Task: estimate the ωB97M-V//ωB97X-D3(BJ) result for the gas-phase ligand exchange Ru(EtCp)2 + Al(CH3)3 → Ru(EtCp)(CH3) + Al(EtCp)(CH3)2.
Answer: Eckart transmission coefficient for the highest-energy transition state at 100 °C 1, Eckart transmission coefficient for the highest-energy transition state at 200 °C 1, Eckart transmission coefficient for the highest-energy transition state at 300 °C 1 and Eckart transmission coefficient for the highest-energy transition state at 400 °C 1

Q: What does vdW-DF2 give for NbCl5 adsorbed on Ru(0001), with a quarter layer of O in hcp hollows (2×2) (coverage 0.99 per nm², intact)?
A: The shortest interfacial Nb-O bond, adsorbate Nb to substrate O is 2.07 Å.

Task: estimate the PBEsol + Boltzmann transport with a constant mean free path result for Ba3Al2Ge2 (space group Immm) (structure optimized with r2SCAN, axes chosen so that c > b > a) (remark: not checked against measurements).
Answer: orbital MR (B ⊥ I, Bλ = 100 T nm, three-axis average) 1.4 %, orbital MR (B ⊥ I, Bλ = 1000 T nm, three-axis average) 48 %, orbital contribution to the longitudinal magnetoresistance at Bλ = 100 T nm, averaged over x, y and z 0.47 % and orbital contribution to the longitudinal magnetoresistance at Bλ = 1000 T nm, averaged over x, y and z 6.0 %

Task: estimate the binary-encounter-Bethe (BEB) theory on Hartree-Fock orbitals with an ωB97M-V threshold result for gaseous Ir(EtCp)(C2H4)2 (name: (ethylcyclopentadienyl)bis(ethylene)iridium) (remark: not checked against measurements; Hartree-Fock's electronic state may differ from DFT's).
Answer: σ_ion (total, electron impact, 50 eV) 30.7 Å², σ_ion (total, electron impact, 70 eV) 32.4 Å², σ_ion (total, electron impact, 100 eV) 31.5 Å², σ_ion (total, electron impact, 200 eV) 25.0 Å², σ_ion (total, electron impact, 500 eV) 14.7 Å² and σ_ion (total, electron impact, 1000 eV) 8.90 Å²

Q: What does r²SCAN give for W substituting for Al at the (110) antiphase boundary in RuAl (space group Pm-3m) (displacement vector 1/2[1-11], after lateral displacement from the ideal structure)?
A: The tungsten Bader net charge at the nearest site to the fault plane is 0.67 e, the distance between tungsten and its closest atom, for W on the site nearest the fault plane is 2.536 Å, the shortest bond length of W in the bulk-like region away from the fault is 2.593 Å and the relaxation volume Ω_rel in the bulk-like region distant from the fault is 3.4 Å3.

Q: What does r²SCAN give for an unsupported Ø 1.29 nm nanowire with [110] axial orientation, made of NbAs (space group I41md) (modeled as a periodic Nb18As18 cell of 36 atoms) (remark: not checked against measurements; partly reconstructed from the ideal cut)?
A: The energy ΔE above the bulk crystalline phase (T = 0 K) is 0.498 eV atom⁻¹ and the excess energy per unit nominal surface area at 0 K is 1.45 J m-2.

Task: estimate the r2SCAN+rVV10 result for gadolinium and tantalum co-doped tetragonal-phase Hf0.5Zr0.5O2 (P42/nmc), at 12.5% and 12.5% of cation sites, respectively (unstressed, disorder represented by a single Hf12Zr12Gd4Ta4O64 quasirandom cell).
Answer: cell volume per cation 33.97 Å3

Task: estimate the rev-vdW-DF2//r2SCAN+rVV10 result for the reaction MoO2Cl2 → MoO2Cl* + Cl* at a full inhibitor layer of trichloro(propyl)silane (bound by Si(nPr)Cl3 → SiC3H7* + 3 Cl*; 2.0 per nm²) on Mo(110) (clean surface) (1.54 nm² surface unit cell) (remark: not checked against measurements; the inhibitors move aside, over an unknown barrier).
Answer: reaction energy with the products still adsorbed, referenced to the separated reactants -1.24 eV

Task: estimate the RPBE//r2SCAN+rVV10 result for the reaction BH3(g) → BH2* + H* (dissociative adsorption; BH2 goes to the Si atom and H to the P atom) at the two atoms of one dimer (bare Si and bare P) on 2×1-reconstructed clean Si(001) (surface cell area 2.36 nm²) (remark: r2SCAN+rVV10 missed its lab check on barriers; a lower path may exist).
Answer: activation energy from the adsorbed state 0.97 eV, apparent barrier referenced to separated reactants -0.27 eV and activation energy for the back reaction 0.48 eV

Task: estimate the ωB97M-V//PBE0-D3(BJ) result for the gas-phase reaction Zn(OEt)2 + HF → ZnF(OEt) + EtOH (remark: not checked against measurements; the saddle lies below the separated products; the reactants first form a complex; the barrier from the reactants' complex may be much higher).
Answer: ΔH^‡ at 298 K for one step, referenced to isolated reactants -50.0 kJ/mol, one-step Gibbs activation energy at 298 K and 1 bar with respect to the free reactants -6 kJ/mol, one-step Gibbs activation energy at 500 K and 1 bar with respect to the free reactants 25 kJ/mol and one-step Gibbs activation energy at 700 K and 1 bar with respect to the free reactants 56 kJ/mol

Task: estimate the ωB97X-D3(BJ) result for gaseous CF2Cl2⁺ (doublet, cation of: dichlorodifluoromethane).
Answer: distance between the central C atom and a coordinating F atom 1.289 Å, distance between the central C atom and a coordinating Cl atom 1.792 Å, Cl–C–Cl angle 89 degrees, bond angle ∠(Cl–C–F) 113 degrees and F–C–F angle 113 degrees

Q: What does DD-PBE0 give for N on O's site in amorphous In-Ga-Zn oxide (In:Ga:Zn = 2:1:3) (at an O site originally bonded to In at 2.19 Å, In at 2.22 Å, In at 2.23 Å, In at 2.25 Å, Fermi level at the conduction band minimum, against ½N2 and ½O2) (remark: a learned potential made the glass; not checked against measurements, and a related check on crystals missed; one site in one model)?
A: The defect formation energy, q = +1 is 5.90 eV and the defect formation energy, q = -1 is 3.71 eV.